Simulation summary

formation of NH2* and HI* from NH3* and I* on the silicon-terminated HfSi(210) surface (indexed with b < c < a) by harmonic transition-state theory on rev-vdW-DF2 (remark: this method missed its lab check on barriers; a lower minimum lies just before the saddle) -> log10 k_fwd (s⁻¹ per site, unit coverages) at 200 °C -3.9, log10 k_fwd (s⁻¹ per site, unit coverages) at 300 °C -0.9, log10 k_fwd (s⁻¹ per site, unit coverages) at 400 °C 1.1
the reaction CH3OH* → CH2OH* + H* on Ir(111) precovered with 1.9 acac per nm², 1.61 nm² cell, acac: acetylacetonate by harmonic transition-state theory on optB88-vdW//rev-vdW-DF2 (remark: the same calculation in rev-vdW-DF2 missed its lab check on clean surfaces' barriers) -> log₁₀ of the forward rate constant k_f (s⁻¹) at 200 °C 6.7, log₁₀ of the forward rate constant k_f (s⁻¹) at 300 °C 7.9, log₁₀ of the forward rate constant k_f (s⁻¹) at 400 °C 8.7, log10 of the reverse rate coefficient in s⁻¹ per surface site at 300 °C, for unit coverages of the reacting species 6.7
reaction AlH(CH3)2* → AlH(CH3)* + CH3* on Al-terminated RuAl(100) precovered with 1.9 dmbd per nm², 1.61 nm² cell, dmbd: 2,3-dimethylbutadiene by harmonic transition-state theory on RPBE//rev-vdW-DF2 -> log₁₀ of the forward rate constant k_f (s⁻¹) at 200 °C 3.9, log₁₀ of the forward rate constant k_f (s⁻¹) at 300 °C 5.5, log₁₀ of the forward rate constant k_f (s⁻¹) at 400 °C 6.6, log10 of the reactive sticking coefficient at 300 °C, neglecting site blocking by the layer -8.0
reaction Mo(CH2CHCH2)Cp(CO)2* → Mo(CH2CHCH2)Cp(CO)* + CO* on Mo(110) precovered with 9.1 CO per nm², 1.75 nm² cell by harmonic transition-state theory on RPBE//rev-vdW-DF2 (remark: may be too fast, as any rise to the separated fragments isn't counted; the reactant is unbound in this method, so this means little) -> log₁₀ of the forward rate constant k_f (s⁻¹) at 200 °C -4.8, log₁₀ of the forward rate constant k_f (s⁻¹) at 300 °C -1.5, log₁₀ of the forward rate constant k_f (s⁻¹) at 400 °C 0.8
reaction Rh(C2H4)2(acac)* → Rh(C2H4)(acac)* + C2H4* on Rh(111) precovered with 23.5 B per nm², 1.57 nm² cell, acac: acetylacetonate by harmonic transition-state theory on rev-vdW-DF2 (remark: this method missed its lab check on clean surfaces' barriers; an adsorbed state may be short-lived; the layer has a lower arrangement that the search missed; the surface itself rearranges; the search may have missed a lower arrangement of the layer; may be too fast, as any rise to the separated fragments isn't counted) -> log₁₀ of the forward rate constant k_f (s⁻¹) at 200 °C 10.0, log₁₀ of the forward rate constant k_f (s⁻¹) at 300 °C 10.6, log₁₀ of the forward rate constant k_f (s⁻¹) at 400 °C 11.0
surface reaction Si2Cl6(ads) → 2 SiCl3(ads) on Si-terminated tetragonal MoSi2(112) with 4.8 I per nm² coadsorbed, 1.24 nm² cell by harmonic transition-state theory on rev-vdW-DF2 (remark: this method missed its lab check on clean surfaces' barriers; the barrier may be too high, as the path starts above the reactants' lowest state; the surface itself rearranges; the layer rearranges into a higher form than its reference, and a lower one may exist; may be too fast, as any rise to the separated fragments isn't counted) -> log₁₀ of the forward rate constant k_f (s⁻¹) at 200 °C -15.9, log₁₀ of the forward rate constant k_f (s⁻¹) at 300 °C -11.1, log₁₀ of the forward rate constant k_f (s⁻¹) at 400 °C -7.7, log10 of the reactive sticking coefficient at 300 °C, neglecting site blocking by the layer -25.0
elementary step Ru(cyclo[CCHCHCHCH])(ads) → Ru(ads) + cyclo[CCHCHCHCH](ads) on the Ru(0001) surface by harmonic transition-state theory on optB88-vdW//rev-vdW-DF2 (remark: the same calculation in rev-vdW-DF2 missed its lab check on barriers; an adsorbate's ring lies on the surface, and has nearly left its metal) -> log₁₀ of the forward rate constant k_f (s⁻¹) at 200 °C 5.2, log₁₀ of the forward rate constant k_f (s⁻¹) at 300 °C 6.6, log₁₀ of the forward rate constant k_f (s⁻¹) at 400 °C 7.6
reaction Si2Cl6* → 2 SiCl3* on Si-terminated PtSi(011) (axes b < a < c) precovered with 3.8 PF3 per nm², 1.58 nm² cell by harmonic transition-state theory on RPBE//rev-vdW-DF2 (remark: the layer has a lower arrangement that the search missed; the surface itself rearranges; only an estimate, as no saddle converged; may be too fast, as any rise to the separated fragments isn't counted; the reactant is unbound in this method, so this means little) -> log₁₀ of the forward rate constant k_f (s⁻¹) at 200 °C -20.2, log₁₀ of the forward rate constant k_f (s⁻¹) at 300 °C -14.7, log₁₀ of the forward rate constant k_f (s⁻¹) at 400 °C -10.8
the reaction SiClCH3* → CH3* + SiCl* on Si-terminated Mo5Si3(110) by harmonic transition-state theory on optB88-vdW//rev-vdW-DF2 (remark: the same calculation in rev-vdW-DF2 missed its lab check on barriers) -> log₁₀ of the forward rate constant k_f (s⁻¹) at 200 °C -4.3, log₁₀ of the forward rate constant k_f (s⁻¹) at 300 °C -1.3, log₁₀ of the forward rate constant k_f (s⁻¹) at 400 °C 0.8, log10 of the reverse rate coefficient in s⁻¹ per surface site at 300 °C, for unit coverages of the reacting species 2.3
reaction AlH3(N(CH3)3)* → AlH2(N(CH3)3)* + H* on Al-terminated Al3Ti(110) precovered with 15.0 F per nm², 1.4 nm² cell by harmonic transition-state theory on optB88-vdW//rev-vdW-DF2 (remark: the same calculation in rev-vdW-DF2 missed its lab check on clean surfaces' barriers; the surface itself rearranges; the layer rearranges into a lower form than its reference; an adsorbed state may be short-lived; it may split as it lands; the layer has a lower arrangement that the search missed; the barrier may be far too high, as the path may not begin at the reactant's lowest pose; counts from the reactant's rearranged layer; the top may be too high, as its layer is in a higher form than the reactant's; may include a further rebuilding of the surface; may be too fast, as any rise to the separated fragments isn't counted) -> log₁₀ of the forward rate constant k_f (s⁻¹) at 200 °C 1.2, log₁₀ of the forward rate constant k_f (s⁻¹) at 300 °C 3.0, log₁₀ of the forward rate constant k_f (s⁻¹) at 400 °C 4.3
reaction Sc(MeCp)3* → Sc(cyclo[C(CH2)CHCHCHCH])(MeCp)2* + H* on Al/Sc-terminated Al3Sc(111) precovered with 6.9 CH3 per nm², 2.03 nm² cell by harmonic transition-state theory on rev-vdW-DF2 (remark: this method missed its lab check on clean surfaces' barriers; the surface itself rearranges; the layer rearranges into a higher form than its reference, and a lower one may exist; may be too fast, as any rise to the separated fragments isn't counted) -> log₁₀ of the forward rate constant k_f (s⁻¹) at 200 °C -1.0, log₁₀ of the forward rate constant k_f (s⁻¹) at 300 °C 1.2, log₁₀ of the forward rate constant k_f (s⁻¹) at 400 °C 2.8, log10 of the reactive sticking coefficient at 300 °C, neglecting site blocking by the layer -13.0
reaction TiCpCl3* → TiCpCl2* + Cl* on Si-terminated C54-TiSi2(111) precovered with 17.6 Ti per nm², 1.36 nm² cell by harmonic transition-state theory on RPBE//rev-vdW-DF2 (remark: the program warned about an electronic state; an adsorbed state may be short-lived; it may split as it lands; may be too fast, as any rise to the separated fragments isn't counted) -> log₁₀ of the forward rate constant k_f (s⁻¹) at 200 °C 10.6, log₁₀ of the forward rate constant k_f (s⁻¹) at 300 °C 10.9, log₁₀ of the forward rate constant k_f (s⁻¹) at 400 °C 11.2